## rhodium (Rh), substitutional molybdenum
RPBE results
remark: the same calculation in PBEsol missed its lab check
relaxation volume ΔV$_{rel}$: 1.3 Å3
dE_f/dε for biaxial strain in the (111) plane, tension positive: -30 meV/%
strain coefficient of the formation energy for uniaxial stress along [100], tension positive: -8 meV/%

## diamond-cubic Ge (Fd-3m), interstitial vanadium (V, which isn't a vacancy), in the lowest form on its migration path
DFT (r2SCAN) results
remark: this method missed its lab check
charge-state +1 relaxation volume, Fermi level pinned to the valence band edge: 12.4 Å3
V$_{rel}$ (q = +1, E$_F$ = CBM): 19.9 Å3

## diamond cubic Si (Fd-3m), As on Si's site next to C on Si's site, in its lowest form at each charge
DFT (r2SCAN) results
remark: the pair may not be bound
relaxation volume in charge state 0: -15.8 Å3
strain derivative of the formation energy in charge state 0 under tensile biaxial strain in the (001) plane: 121 meV/%
dE_f/dε for uniaxial stress ∥ [110] (ε > 0 in tension, q = 0, min. over orientations): 1 meV/%
maximum ∂E$_{form}$/∂ε over orientations, uniaxial tension along [110] with lateral relaxation, charge state 0: 112 meV/%

## iridium (Ir), manganese-vacancy complex ($\mathrm{Mn_{Ir}}$–$\mathrm{V_{Ir}}$), in the lowest form on its migration path
DFT (r2SCAN) results
remark: a rival form or path lies close; the same calculation in PBEsol missed its lab check
relaxation volume ΔV$_{rel}$: -5.8 Å3

## platinum dialuminide (PtAl$_2$) (Fm$\bar{3}$m), nitrogen interstitial defect
DFT (r2SCAN) results
ΔV$_{rel}$, 192-site supercell: 7.2 Å3
distance from the point-defect atom to the closest aluminum atom: 2.00 Å
net atomic charge of the N defect atom from Bader analysis: -2.22 e

## monoclinic gallium oxide, argon interstitial defect, in the lowest form on its migration path
DFT (PBEsol) results
remark: not checked against measurements
relaxation volume in charge state 0: 18.5 Å3

## FeSi-type cobalt monosilicide, phosphorus at the silicon position
RPBE results
remark: not checked against measurements
relaxation volume ΔV$_{rel}$: -0.7 Å3
dE_f/dε for biaxial strain in the (001) plane, tension positive: 11 meV/%
strain coefficient of the formation energy for uniaxial stress along [100], tension positive: 4 meV/%

## wurtzite ZnO (P63mc), N on O's site next to N on O's site, in its lowest form at each charge
HSEsol results
remark: the pair may not be bound; not checked against measurements
charge-state -2 relaxation volume, Fermi level pinned to the valence band edge: 2.1 Å3
V$_{rel}$ (q = -2, E$_F$ = CBM): -2.6 Å3
dE_f/dε_∥ ((001) biaxial strain, tension positive, charge state -2, E$_F$ = E$_{VBM}$): -6 meV/%
strain derivative of the defect formation energy for uniaxial stress along [100] (tensile strain positive), charge state -2, E$_F$ at the VBM, minimum over defect orientations: -9 meV/%
max. dE_f/dε over orientations (uniaxial stress ∥ [100], tensile ε > 0, q = -2, E$_F$ = E$_{VBM}$): 2 meV/%

## ordered Hf$_{0.5}$Zr$_{0.5}$O$_2$ (Pc), aluminum at the hafnium position, an ordered alloy, in its lowest form at each charge
DFT (r2SCAN) results
remark: not checked against measurements
charge-state -1 relaxation volume, Fermi level pinned to the valence band edge: -2.1 Å3
V$_{rel}$ (q = -1, E$_F$ = CBM): -4.2 Å3
dE_f/dε_∥ ((001) biaxial strain, tension positive, charge state -1, E$_F$ = E$_{VBM}$): 43 meV/%
strain derivative of the defect formation energy under uniaxial tension along [100], charge state -1, Fermi level at the VBM: 1 meV/%

## gallium arsenide (GaAs) (F$\bar{4}$3m), Al substituting for Ga at the (110) antiphase boundary, after sliding sideways from the ideal structure, charge 0
r2SCAN (VASP) results
ΔV$_{rel}$ at a site remote from the fault plane: 0.0 Å3

## alpha-quartz germanium dioxide (P3$_1$21), oxygen divacancy ($\mathrm{V_{O}}$–$\mathrm{V_{O}}$), in its lowest form at each charge
DFT (r2SCAN) results
remark: not checked against measurements
charge-state -1 relaxation volume, Fermi level pinned to the valence band edge: -6.1 Å3
V$_{rel}$ (q = -1, E$_F$ = CBM): -12.7 Å3

## scandium trialuminide (Al$_3$Sc) (Pm$\bar{3}$m), manganese at the scandium position
DFT (r2SCAN) results
ΔV$_{rel}$, 216-site supercell: -6.8 Å3
distance from the point-defect atom to the closest aluminum atom: 2.83 Å
net atomic charge of the Mn defect atom from Bader analysis: 0.07 e
m$_{loc}$(Mn defect), sign relative to the total moment of the cell: 3.48 Bohr magnetons

## baddeleyite (zirconia), indium interstitial defect, in the lowest form on its migration path
hybrid DFT (HSE06) results
remark: a rival form or path lies close; not checked against measurements
charge-state +3 relaxation volume, Fermi level pinned to the valence band edge: 15.4 Å3
V$_{rel}$ (q = +3, E$_F$ = CBM): 13.6 Å3

## Mo$_3$Al (Pm$\bar{3}$n), fluorine interstitial defect, most stable site, F next to 1 Al and 3 Mo
DFT (r2SCAN) results
remark: rough, from a coarse k-mesh
relaxation volume ΔV$_{rel}$: 11.7 Å3

## anatase (titanium dioxide), vanadium at the titanium position, in its lowest form at each charge
hybrid DFT (HSE06) results
remark: not checked against measurements
charge-state -1 relaxation volume, Fermi level pinned to the valence band edge: 1.4 Å3
V$_{rel}$ (q = -1, E$_F$ = CBM): 1.6 Å3

## IGZO (InGaZnO$_4$) (P2/m), fluorine–nitrogen complex ($\mathrm{F_{O}}$–$\mathrm{N_{O}}$), with its cations ordered, in its lowest form at each charge
DD-r2SCAN results
remark: not checked against measurements
relaxation volume in charge state 0: 2.9 Å3
strain derivative of the formation energy in charge state 0 under tensile biaxial strain in the (001) plane: -53 meV/%
formation energy change per unit tensile strain under [100] uniaxial stress, defect charge 0: -29 meV/%

## ferroelectric orthorhombic hafnium oxide, nickel interstitial defect, in the lowest form on its migration path
DFT (PBEsol) results
remark: not checked against measurements
relaxation volume in charge state 0: 7.6 Å3

## gold (Au), substitutional chromium
RPBE results
remark: the same calculation in PBEsol missed its lab check
relaxation volume ΔV$_{rel}$: -2.2 Å3
dE_f/dε for biaxial strain in the (111) plane, tension positive: 10 meV/%
strain coefficient of the formation energy for uniaxial stress along [100], tension positive: 1 meV/%

## 3C-silicon carbide, gold interstitial defect, in the lowest form on its migration path
DFT (PBEsol) results
remark: not checked against measurements
charge-state +1 relaxation volume, Fermi level pinned to the valence band edge: 17.3 Å3
V$_{rel}$ (q = +1, E$_F$ = CBM): 16.6 Å3

## wurtzite GaN (P63mc), As on Ga's site, in its lowest form at each charge
DD-r2SCAN results
remark: not checked against measurements
relaxation volume in charge state 0: 5.8 Å3
strain derivative of the formation energy in charge state 0 under tensile biaxial strain in the (001) plane: 11 meV/%
formation energy change per unit tensile strain under [100] uniaxial stress, defect charge 0: 4 meV/%

## aluminum nitride (AlN), zirconium interstitial defect, in the lowest form on its migration path
hybrid DFT (HSE06) results
remark: not checked against measurements
charge-state +2 relaxation volume, Fermi level pinned to the valence band edge: 23.2 Å3
V$_{rel}$ (q = +2, E$_F$ = CBM): 37.2 Å3

## wurtzite beryllium oxide (P6$_3$mc), hydrogen–hydrogen complex ($\mathrm{H_{i}}$–$\mathrm{H_{i}}$), in its lowest form at each charge
hybrid DFT (HSE06) results
remark: the pair may not be bound; not checked against measurements
charge-state -2 relaxation volume, Fermi level pinned to the valence band edge: 13.7 Å3
V$_{rel}$ (q = -2, E$_F$ = CBM): -2.4 Å3
dE_f/dε_∥ ((001) biaxial strain, tension positive, charge state -2, E$_F$ = E$_{VBM}$): -397 meV/%
strain derivative of the defect formation energy under uniaxial tension along [100], charge state -2, Fermi level at the VBM: -149 meV/%

## sapphire (alumina), zinc at the aluminum position, in its lowest form at each charge
HSEsol results
remark: not checked against measurements
charge-state -1 relaxation volume, Fermi level pinned to the valence band edge: 5.4 Å3
V$_{rel}$ (q = -1, E$_F$ = CBM): -2.6 Å3
dE_f/dε_∥ ((001) biaxial strain, tension positive, charge state -1, E$_F$ = E$_{VBM}$): -240 meV/%
strain derivative of the defect formation energy under uniaxial tension along [100], charge state -1, Fermi level at the VBM: -84 meV/%

## diamond (carbon), substitutional ruthenium, in its lowest form at each charge
DD-r2SCAN results
relaxation volume in charge state 0: 12.1 Å3
strain derivative of the formation energy in charge state 0 under tensile biaxial strain in the (001) plane: -634 meV/%
formation energy change per unit tensile strain under [110] uniaxial stress, defect charge 0: -314 meV/%

## CsCl-type ruthenium aluminide, copper at the ruthenium position
DFT (r2SCAN) results
remark: not checked against measurements
relaxation volume ΔV$_{rel}$: -0.7 Å3
dE_f/dε for biaxial strain in the (001) plane, tension positive: 11 meV/%
strain coefficient of the formation energy for uniaxial stress along [100], tension positive: 4 meV/%

## θ-CuAl2 (I4/mcm), Ga on Al's site
DFT (r2SCAN) results
remark: not checked against measurements
relaxation volume ΔV$_{rel}$: 0.6 Å3
dE_f/dε for biaxial strain in the (001) plane, tension positive: -5 meV/%
strain coefficient of the formation energy for uniaxial stress along [100], tension positive: -2 meV/%

## sinoite (disilicon dinitride oxide), tin at the silicon position, in its lowest form at each charge
hybrid DFT (HSE06) results
remark: not checked against measurements
relaxation volume in charge state 0: 11.3 Å3
strain derivative of the formation energy in charge state 0 under tensile biaxial strain in the (001) plane: -173 meV/%
formation energy change per unit tensile strain under [100] uniaxial stress, defect charge 0: -79 meV/%

## zinc blende Si$_{0.5}$Ge$_{0.5}$ (F$\bar{4}$3m), hafnium interstitial defect, an ordered alloy, in the lowest form on its migration path
hybrid DFT (HSE06) results
remark: not checked against measurements
relaxation volume in charge state 0: 14.4 Å3

## cassiterite (tin dioxide), aluminum at the tin position, in its lowest form at each charge
DFT (r2SCAN) results
remark: not checked against measurements
charge-state -1 relaxation volume, Fermi level pinned to the valence band edge: -7.6 Å3
V$_{rel}$ (q = -1, E$_F$ = CBM): -16.2 Å3
dE_f/dε_∥ ((001) biaxial strain, tension positive, charge state -1, E$_F$ = E$_{VBM}$): 78 meV/%
strain derivative of the defect formation energy under uniaxial tension along [100], charge state -1, Fermi level at the VBM: 16 meV/%

## Al2La (Fd-3m), Al vacancy
DFT (r2SCAN) results
ΔV$_{rel}$, 96-site supercell: -3.6 Å3

## α-quartz SiO2 (P3221), interstitial Fe, in the lowest form on its migration path
DD-r2SCAN results
remark: not checked against measurements
charge-state +2 relaxation volume, Fermi level pinned to the valence band edge: 4.3 Å3
V$_{rel}$ (q = +2, E$_F$ = CBM): 45.7 Å3

## palladium (Pd) (Fm$\bar{3}$m), vacancy-trapped nitrogen, N next to 5 Pd
DFT (r2SCAN) results
remark: run without spin, though r2SCAN would give the crystal moments; rough, from a coarse k-mesh
relaxation volume ΔV$_{rel}$: 3.1 Å3